* α-aluminium oxide in R-3c, rhenium substituting for aluminum, charge +2, spin 1, about C1 symmetry, nucleus: Al with 6 O at 1.84 to 1.96 Å, 3.33 Å from the atom with the most spin, the lower in axial coupling's size of 2 such: DD-PBE0 on HSE06 geometries ²⁷Al quadrupolar coupling constant -1.65 MHz, local spin population from Voronoi analysis 0.005 electrons
* wurtzite aluminium nitride in P63mc, nickel substituting for aluminum, charge -2, spin 1/2, about Cs symmetry, nucleus: Al with 4 N at 1.82 to 1.93 Å, 3.05 Å from the atom with the most spin: DD-PBE0 on HSE06 geometries ²⁷Al quadrupolar coupling constant -7.60 MHz, local spin population from Voronoi analysis 0.001 electrons
* zircon (ZrSiO4), pair made of aluminum substituting for silicon and an oxygen-site vacancy, charge 0, spin 1/2, about Cs symmetry, nucleus: Al with 3 O at 1.71 to 1.72 Å, part of the defect and with the most spin: PBEsol on HSE06 geometries ²⁷Al quadrupolar coupling constant 14.3 MHz, local spin population from Voronoi analysis 0.369 electrons
* monoclinic hafnium dioxide in P21/c, pair made of aluminum substituting for hafnium and tungsten substituting for hafnium, charge -2, spin 3/2, about C1 symmetry, nucleus: Al with 6 O at 1.86 to 2.18 Å, part of the defect, 3.79 Å from the atom with the most spin: DFT-HSE06 ²⁷Al quadrupolar coupling constant 3.53 MHz, asymmetry parameter of the electric-field-gradient (EFG) tensor 0.76, local spin population from Voronoi analysis 0.004 electrons, s-orbital spin population in the atom's PAW sphere 0.002 electrons, spin-up minus spin-down p occupation in the atom's PAW sphere 0.001 electrons
* tetragonal SrTiO3 in I4/mcm, Al on Ti's site next to interstitial H, charge +1, spin 1/2, about C1 symmetry, nucleus: Al with 6 O at 1.85 to 2.06 Å and 1 H at 2.06 Å, part of the defect, 1.89 Å from the atom with the most spin: r2SCAN on HSE06 geometries (remark: some of the distortion may be the host's own) ²⁷Al quadrupolar coupling constant 4.65 MHz, local spin population from Voronoi analysis -0.010 electrons